DFT results

r2SCAN run on polar orthorhombic (Pca21) ZrO2 with Al on 6.25% of the cation sites and Cl on 3.12% of the anion sites, zero stress, single Zr30Al2O62Cl2 SQS, homogeneous polarization switching via Pbcm, O ions crossing the cation planes (remark: the same calculation in r2SCAN+rVV10 missed its lab check; real films switch at far lower fields) finished: E_c,int from the path's maximum slope, forward direction = 18.0 MV/cm, theoretical intrinsic coercivity from the steepest slope of the polarization-reversal path, backward = 18.1 MV/cm
LDA run on polar Pca2₁ ZrO2 with anion-site N at 3.12% and charge-compensating O vacancies at 1.56% of the O sites, (111) film, in-plane strain +2% (biaxial), Zr32O61N2 cell, uniform P → −P path via the tetragonal structure (remark: the same calculation in r2SCAN+rVV10 missed its lab check; probably an upper bound; the tetragonal structure is distorted; real films switch at far lower fields) finished: E_c,int from the path's maximum slope, forward direction = 6.5 MV/cm, theoretical intrinsic coercivity from the steepest slope of the polarization-reversal path, backward = 4.9 MV/cm
r2SCAN run on polar orthorhombic (space group No. 29) HfO2 co-substituted with La (3.12% of cation sites) and Y (3.12% of cation sites) plus compensating O-site vacancies (1.56% of O sites), σ = 0, one Hf30LaYO63 SQS supercell, coherent polarization reversal with polar/spacer layer exchange (remark: the same calculation in r2SCAN+rVV10 missed its lab check; another path to the same state is lower; real films switch at far lower fields) finished: E_c,int from the path's maximum slope, forward direction = 13.8 MV/cm, theoretical intrinsic coercivity from the steepest slope of the polarization-reversal path, backward = 12.1 MV/cm
LDA run on Ca and Zr co-doped wurtzite AlN (16.7% and 16.7% of cation sites, respectively), (0001)-oriented film at +3% epitaxial strain, biaxial, one Al32Ca8Zr8N48 special quasirandom structure, uniform switching through the hexagonal layered (h-BN-type) phase (remark: the same calculation in r2SCAN+rVV10 missed its lab check; real films switch at far lower fields) finished: E_c,int from the path's maximum slope, forward direction = 13.6 MV/cm, theoretical intrinsic coercivity from the steepest slope of the polarization-reversal path, backward = 13.5 MV/cm
LDA run on polar Pca2₁ ZrO2 with cation-site fractions of 6.25% Sc and 3.12% W, cell relaxed to zero stress, single Zr29Sc2WO64 SQS, all units switched together via the tetragonal structure (remark: the same calculation in r2SCAN+rVV10 missed its lab check; real films switch at far lower fields) finished: E_c,int from the path's maximum slope, forward direction = 10.5 MV/cm, theoretical intrinsic coercivity from the steepest slope of the polarization-reversal path, backward = 10.8 MV/cm
r2SCAN run on polar orthorhombic (Pca21) ZrO2 with Mg on 6.25% of the cation sites and compensating vacancies on 3.12% of the O sites, (111) film at 0% biaxial strain, one quasi-random Zr30Mg2O62 cell, uniform polarization reversal through the tetragonal structure (remark: the same calculation in r2SCAN+rVV10 missed its lab check; the tetragonal structure is distorted; real films switch at far lower fields) finished: E_c,int from the path's maximum slope, forward direction = 6.1 MV/cm, theoretical intrinsic coercivity from the steepest slope of the polarization-reversal path, backward = 5.3 MV/cm
PBEsol run on polar orthorhombic (Pca21) ZrO2 with Sc on 3.12% of the cation sites and Cl on 1.56% of the anion sites, cell relaxed to zero stress, single Zr31ScO63Cl SQS, all units switched together via the tetragonal structure (remark: the same calculation in r2SCAN+rVV10 missed its lab check; real films switch at far lower fields) finished: E_c,int from the path's maximum slope, forward direction = 9.7 MV/cm, theoretical intrinsic coercivity from the steepest slope of the polarization-reversal path, backward = 11.0 MV/cm
r²SCAN+rVV10 run on polar orthorhombic (Pca21) ZrO2 with Sc on 6.25% of the cation sites and H on 3.12% of the anion sites, zero stress, single Zr30Sc2O62H2 SQS, homogeneous polarization switching via Pbcm, O ions crossing the cation planes (remark: this method missed its lab check; real films switch at far lower fields) finished: E_c,int from the path's maximum slope, forward direction = 13.2 MV/cm, theoretical intrinsic coercivity from the steepest slope of the polarization-reversal path, backward = 13.3 MV/cm